substitutional tin on an titanium site in a-Ti35Al15N50, average over sites by RPBE on r²SCAN geometries (remark: not checked against measurements; a learned potential made the glass; some hops don't start from their lowest state; some hops end in hardly any well; sites were chosen for an easy hop of the host's atom) => migration energy for exchange with a neighbouring Ti vacancy 0.69 eV
V-for-Ti substitution in amorphous Ti42Si8N50, average over sites by DFT (r2SCAN) (remark: not checked against measurements; a learned potential made the glass; other atoms move most in some hops; sites were chosen for an easy hop of the host's atom) => migration energy for exchange with a neighbouring Ti vacancy 1.08 eV, Q − Q_self for the vacancy hop, with Ti as the self-diffusing atom (barrier difference less binding) 0.06 eV